formula & symmetry & system & theory & remark & result & measured \\
\hline
TiMn2S6 & C2/m & at 2 GPa & PBEsol+DMFT & - & maximum dynamically screened moment of a d shell in the paramagnetic state 2.707 μB; maximum equal-time d-shell moment 3.021 μB & - \\
W$_{2}$MoSe$_{6}$ & P-6m2 & at a pressure of 2 GPa & PBEsol+DMFT & - & maximum dynamically screened moment of a d shell in the paramagnetic state 0.000 μB; maximum equal-time d-shell moment 1.752 μB & - \\
In3Te2 & R-3m & at 1 GPa & PET-MAD-S 1.6 (machine-learned potential) & - & volume 29.8 Å³/atom & - \\
Pd$_{6}$CoAl$_{2}$ & Fmmm & (001) in-plane biaxial strain of +2%, no out-of-plane cell relaxation & DFT (PBEsol) & doubtful & E$_{strain}$ 12.80 meV atom⁻¹ & - \\
calcite-type manganous carbonate & - & uniaxial strain ε = +1% along [0001] & DFT-LDA & - & largest atomic spin magnetic moment 4.507 μB & unstrained MnCO3 (calcite, R-3c): ordered moment 5 μB (for Mn) \\
BaMg$_{2}$Si$_{2}$O$_{7}$ & C2/c & +1.5% biaxial strain parallel to (001) & HSE06 hybrid DFT & - & theoretical energy gap 6.20 eV & - \\
C$_{2}$H$_{12}$Ga$_{2}$N$_{2}$ & P2$_{1}$/c & shear strain of +2.25% between the [001] and [010] directions & rMS-RPBEl & doubtful & hole conductivity effective mass (directional harmonic mean) 4.271 m_e & - \\
C$_{16}$F$_{8}$I$_{2}$ & P2$_{1}$/c & - & DFT-LDA & - & theoretical minimum direct band gap 2.083 eV & - \\
TaMo3S8 & Imm2 & - & GFN1-xTB (tight binding) & - & DOS within ~0.4 eV of E$_{F}$ 0.380 states/eV per atom & - \\
high-pressure clinoenstatite (MgSiO3) & C2/c & +1.8% shear strain between [001] and [010] & CHGNet 0.3.0 (machine-learned potential) & - & E$_{strain}$ 0.761 meV atom⁻¹; shear stress τ 1.319 GPa & - \\
Fe2Ni9Sn & P4/mmm & - & DFT (PBEsol) & - & stiffness matrix element C44 122.3 GPa; Poisson's ratio (Hill) 0.304; isotropic aggregate V$_{P}$ 5.968 km/s; transverse sound velocity v$_{t}$ of the polycrystalline aggregate 3.169 km/s; θ$_{D}$ from the mean sound velocity 470.8 K & - \\
GeO2 & Pbca & - & r2SCAN meta-GGA & - & hole conductivity effective mass (directional harmonic mean) 3.658 m_e & - \\
Cd$_{2}$Mg$_{3}$S$_{3}$Se$_{2}$ & Imm2 & +0.8% biaxial strain parallel to (010) & optB88-vdW & - & conduction-band effective mass 0.19 m_e & - \\
perfluoromethane phase II & - & at a pressure of 2 GPa & HSE06+BSE & - & lowest direct exciton binding energy 3.377 eV; spectral position of the lowest-energy bright exciton 9.930 eV; n$_{BSE}$(589 nm) 1.380 & - \\
MgHf2N & C2/m & - & HSE12 & - & DOS within ~0.2 eV of E$_{F}$ 0.325 states/eV per atom; average v$_{F}$ 6.012 10⁵ m/s & - \\
MnCo$_{2}$In & Fm-3m & using the MnCo$_{2}$Al cell parameters & PBEsol+DMFT & - & theoretical energy gap 0.00 eV & - \\